DFT results

compound & symmetry & functional & result & experimental value \\
\hline
Ca$_2$Si$_5$N$_8$ & Cc, monoclinic & HSE06 & theoretical least direct gap 4.89 eV & - \\
RhPS & P213 & HSE06 & theoretical least direct gap 2.49 eV; theoretical band gap with spin-orbit coupling 2.23 eV & - \\
HgCd$_2$Te$_3$ (mercury cadmium telluride) & Cc, monoclinic & HSE06 & theoretical least direct gap 1.01 eV & - \\
Sr2Cu2CoO2S2 & I4/mmm & HSE06 & theoretical least direct gap 2.64 eV & - \\
chalcopyrite LiInSe2 & I-42d & HSE06 & theoretical least direct gap 2.58 eV; density 4.41 g/cm³; energy above competing phases -83 meV/atom & LiInSe2 (orthorhombic, Pna21): band gap = 2.86 eV (direct), density = 4.47 g/cm³ \\
NaCaP$_3$O$_9$ & P$\bar{1}$, triclinic & HSE06 & theoretical least direct gap 7.67 eV & - \\
Bi$_2$MnScO$_6$ (bismuth manganese scandium oxide) & C2/c, monoclinic & HSE06 & theoretical least direct gap 3.46 eV; density 7.79 g/cm³ & - \\
CdAlAsSe & Pmn2$_1$, orthorhombic & HSE06 & theoretical least direct gap 1.97 eV & - \\
Na3AlH6 & P21/c & HSE06 & theoretical least direct gap 4.00 eV & - \\
Sb$_2$TeBr & R$\bar{3}$m, rhombohedral & HSE06 & theoretical least direct gap 0.30 eV & - \\
Sr$_3$Cu$_2$Sc$_2$O$_5$S$_2$ & I4/mmm, tetragonal & HSE06 & theoretical least direct gap 3.19 eV & band gap = 3.14 eV (undoped) \\
CaGa2SnN4 & I-42m & HSE06 & theoretical least direct gap 2.23 eV; theoretical band gap with spin-orbit coupling 2.22 eV & - \\
Sr$_2$GaTaO$_6$ (strontium gallium tantalate) & I4/m, tetragonal & HSE06 & theoretical least direct gap 5.70 eV & - \\
Ba$_2$NF & R$\bar{3}$m, rhombohedral & r2SCANh & theoretical least direct gap 1.80 eV; theoretical band gap with spin-orbit coupling 1.79 eV; density 5.58 g/cm³; energy above competing phases 0 meV/atom & - \\
AgZn$_2$AlTe$_4$ (silver zinc aluminum telluride) & I$\bar{4}$2m, tetragonal & HSE06 & theoretical least direct gap 2.01 eV; theoretical band gap with spin-orbit coupling 1.76 eV & - \\
ordered Ga$_{0.5}$Al$_{0.5}$Sb & I$\bar{4}$2d, tetragonal & HSE06 & theoretical least direct gap 1.57 eV; theoretical band gap with spin-orbit coupling 1.19 eV & - \\